Calculated properties

protolysis of Ta(C5H5)(CO)4 with N2H4 in the gas phase, yielding Ta(NH2NH)(CO)4 + CpH
functional: transition-state theory with Eckart tunneling on PW6B95-D3(BJ)//ωB97X-D3(BJ)
remark: the same calculation in ωB97M-V missed its lab check on rates
log10 of the high-pressure-limit rate constant (cm³ molecule⁻¹ s⁻¹) at 100 °C: -34.2
log10 of the high-pressure-limit rate constant (cm³ molecule⁻¹ s⁻¹) at 200 °C: -30.2
log10 of the high-pressure-limit rate constant (cm³ molecule⁻¹ s⁻¹) at 300 °C: -27.6
log10 of the high-pressure-limit rate constant (cm³ molecule⁻¹ s⁻¹) at 400 °C: -25.7

homogeneous gas reaction in which NbI5 and BCl3 swap ligands to yield NbClI4 and BCl2I
functional: transition-state theory with Eckart tunneling on PW6B95-D3(BJ)//ωB97X-D3(BJ)
remark: not checked against measurements
log10 of the high-pressure-limit rate constant (cm³ molecule⁻¹ s⁻¹) at 100 °C: -17.5
log10 of the high-pressure-limit rate constant (cm³ molecule⁻¹ s⁻¹) at 200 °C: -17.0
log10 of the high-pressure-limit rate constant (cm³ molecule⁻¹ s⁻¹) at 300 °C: -16.6
log10 of the high-pressure-limit rate constant (cm³ molecule⁻¹ s⁻¹) at 400 °C: -16.3

the gas-phase silylation Ti(CH3)Cl3 + SiHCl3 → Ti(SiCl3)(CH3)Cl2 + HCl
functional: transition-state theory with Eckart tunneling on CCSD(T)//ωB97X-D3(BJ)
remark: not checked against measurements; its basis overbinds saddles with such heavy atoms, so the barrier is probably too low
log10 of the high-pressure-limit rate constant (cm³ molecule⁻¹ s⁻¹) at 100 °C: -42.7
log10 of the high-pressure-limit rate constant (cm³ molecule⁻¹ s⁻¹) at 200 °C: -36.9
log10 of the high-pressure-limit rate constant (cm³ molecule⁻¹ s⁻¹) at 300 °C: -33.1
log10 of the high-pressure-limit rate constant (cm³ molecule⁻¹ s⁻¹) at 400 °C: -30.4

gas-phase ligand exchange NbCp(CO)4 + Al(CH3)3 → Nb(CH3)(CO)4 + Al(CH3)2Cp
functional: transition-state theory with Eckart tunneling on ωB97M-V//ωB97X-D3(BJ)
remark: not checked against measurements; part of the path wasn't followed, so the barrier may be higher
log10 of the high-pressure-limit rate constant (cm³ molecule⁻¹ s⁻¹) at 100 °C: -43.0
log10 of the high-pressure-limit rate constant (cm³ molecule⁻¹ s⁻¹) at 200 °C: -35.8
log10 of the high-pressure-limit rate constant (cm³ molecule⁻¹ s⁻¹) at 300 °C: -32.1
log10 of the high-pressure-limit rate constant (cm³ molecule⁻¹ s⁻¹) at 400 °C: -29.7

protonolysis reaction TaBr5 + HN(CH3)2 → Ta(N(CH3)2)Br4 + HBr in the gas phase
functional: transition-state theory with Eckart tunneling on PW6B95-D3(BJ)//ωB97X-D3(BJ)
remark: the same calculation in ωB97M-V missed its lab check on rates; part of the path wasn't followed, so the barrier may be higher
log10 of the high-pressure-limit rate constant (cm³ molecule⁻¹ s⁻¹) at 100 °C: -20.8
log10 of the high-pressure-limit rate constant (cm³ molecule⁻¹ s⁻¹) at 200 °C: -19.7
log10 of the high-pressure-limit rate constant (cm³ molecule⁻¹ s⁻¹) at 300 °C: -18.9
log10 of the high-pressure-limit rate constant (cm³ molecule⁻¹ s⁻¹) at 400 °C: -18.3

gas-phase oxidative addition Ir(EtCp)(CO) + H2O → IrH(EtCp)(OH)(CO)
functional: transition-state theory with Eckart tunneling on PW6B95-D3(BJ)//ωB97X-D3(BJ)
remark: the same calculation in ωB97M-V missed its lab check on rates; needs a change of spin, so may be far slower; another path, which needs no crossing of spins, may set the rate; overstated, as the saddle lies below the reactants; may be far slower at low pressure; strong spin-orbit coupling is left out
log10 of the singlet-channel high-pressure limiting rate coefficient in cm³ molecule⁻¹ s⁻¹ at 100 °C: -11.4
log10 of the singlet-channel high-pressure limiting rate coefficient in cm³ molecule⁻¹ s⁻¹ at 200 °C: -12.0
log10 of the singlet-channel high-pressure limiting rate coefficient in cm³ molecule⁻¹ s⁻¹ at 300 °C: -12.4
log10 of the singlet-channel high-pressure limiting rate coefficient in cm³ molecule⁻¹ s⁻¹ at 400 °C: -12.7

the gas-phase oxidative addition Ru(CO)3 + GeH4 → RuH(GeH3)(CO)3
functional: transition-state theory with Eckart tunneling on PW6B95-D3(BJ)//ωB97X-D3(BJ)
remark: the same calculation in ωB97M-V missed its lab check on rates; in ωB97M-V at 300 °C it's limited by collisions, so only an upper bound; overstated, as the saddle lies below the reactants; may be far slower at low pressure
log10 of the high-pressure-limit rate constant (cm³ molecule⁻¹ s⁻¹) at 100 °C: -9.5
log10 of the high-pressure-limit rate constant (cm³ molecule⁻¹ s⁻¹) at 200 °C: -9.5
log10 of the high-pressure-limit rate constant (cm³ molecule⁻¹ s⁻¹) at 300 °C: -9.4
log10 of the high-pressure-limit rate constant (cm³ molecule⁻¹ s⁻¹) at 400 °C: -9.4

the gas-phase reaction Ru(tmm)(CO)2 + C6H5OH → RuH(OC6H5)(tmm)(CO)2, second reactant: a molecular model of a phenolic hydroxyl; surface modeled: an oxidised carbon mask, or a resist; tmm: trimethylenemethane
functional: transition-state theory with Eckart tunneling on PW6B95-D3(BJ)//ωB97X-D3(BJ)
remark: not checked against measurements; in ωB97M-V at 300 °C it's limited by the product's own Gibbs energy, so only an upper bound; a species has a lower, rearranged form; a lower saddle may exist; needs a change of spin, so may be far slower; the path was sought to a higher form of the product, so it may be slower; a species is a high-lying triplet, not what would really form
log10 of the singlet-channel high-pressure limiting rate coefficient in cm³ molecule⁻¹ s⁻¹ at 100 °C: -34.0
log10 of the singlet-channel high-pressure limiting rate coefficient in cm³ molecule⁻¹ s⁻¹ at 200 °C: -29.7
log10 of the singlet-channel high-pressure limiting rate coefficient in cm³ molecule⁻¹ s⁻¹ at 300 °C: -26.9
log10 of the singlet-channel high-pressure limiting rate coefficient in cm³ molecule⁻¹ s⁻¹ at 400 °C: -24.9